First-principles data

When Mo4W3 [R3m, no. 160] (+1.5% uniaxial deformation along [0001]) is calculated with PBE, the average DOS within approximately ±0.2 eV of the Fermi level is 0.526 states/eV per atom. We ran r2SCAN on CoNiSi [Amm2, no. 38] and found that its average DOS within approximately ±0.2 eV of the Fermi level is 0.603 states/eV per atom, its spin polarization ratio near the Fermi energy is -58.52 % and its maximum local spin moment is 1.370 μ_B. When AgFeLiTe2 [C2/m, no. 12] is calculated with RPBE (remark: not the ground state), the average DOS within approximately ±0.2 eV of the Fermi level is 0.734 states/eV per atom, the spin polarization ratio near the Fermi energy is -62.61 % and the maximum local spin moment is 2.813 μ_B. We ran r2SCAN on InLiO [P4/mmm] and found that its average DOS within approximately ±0.2 eV of the Fermi level is 0.128 states/eV per atom.